Calculated properties

With SCAN, we obtain for Si substituting for Al (site 2 of 3) in MoAl5 in P6322 (1 in 30) a mean density of states in a window of roughly ±0.4 eV centred on E$_{F}$ of 0.212 states/eV per atom.
With DFT-PBE, we obtain for a free-standing 2D crystal of Cl$_{4}$Fe$_{3}$InO$_{4}$ (remark: not the ground state; doubtful) a mean density of states in a window of roughly ±0.4 eV centred on E$_{F}$ of 0.473 states/eV per atom and a spin polarization P close to the Fermi level of -45.44 %.
With PBE+D3(BJ), we obtain for a Sb substitutional on Te in trigonal Hf$_{2}$SSe$_{2}$Te in P3m1, trigonal (1 in every 4 substituted) (remark: doubtful: the average over energy may be far from the value at the Fermi level itself, and can even change the other way) a mean density of states in a window of roughly ±0.4 eV centred on E$_{F}$ of 0.249 states/eV per atom.
With DFT-r2SCAN, we obtain for As substituting for P (next to 3 Ta and 3 W) in TaWMoP3 in P3m1 (1 in 12) a mean density of states in a window of roughly ±0.4 eV centred on E$_{F}$ of 0.397 states/eV per atom.
Calculations on a neutral vacant Ta site (site 1 of 3) in triclinic MoSe$_{8}$Ta$_{3}$ in P1, triclinic (24-site supercell) with PBE+D3(BJ) yield a mean density of states in a window of roughly ±0.4 eV centred on E$_{F}$ of 0.494 states/eV per atom.
With rev-vdW-DF2, we obtain for an In substitutional on Fe in orthorhombic FeTe in Cmme, orthorhombic (-2.4% biaxial strain in the (001) plane, 1/16 doping) a mean density of states in a window of roughly ±0.4 eV centred on E$_{F}$ of 0.866 states/eV per atom, a spin polarization P close to the Fermi level of -0.72 %, a total spin moment m$_{s}$ of the cell of 0.967 μ_B and a largest atomic spin magnetic moment of 2.046 μ_B.
Calculations on As substituting for Sn (next to 2 Ge and 2 Sn) in Sn2GeSi in Pmm2 (under +0.5% of biaxial strain in the (001) plane ({001} on the underlying tetragonal axes), 6.25% As) with DFT (LDA) (remark: doubtful) yield a mean density of states in a window of roughly ±0.4 eV centred on E$_{F}$ of 0.157 states/eV per atom.
Calculations on monoclinic C$_{4}$NbTa$_{2}$Ti in P2/m, monoclinic with DFT-PBE yield a mean density of states in a window of roughly ±0.4 eV centred on E$_{F}$ of 0.325 states/eV per atom, a modulus of rigidity (Hill average) of 210.9 GPa, a polycrystalline Young's modulus (Hill) of 512.0 GPa and an isotropic Poisson ratio (VRH) of 0.214.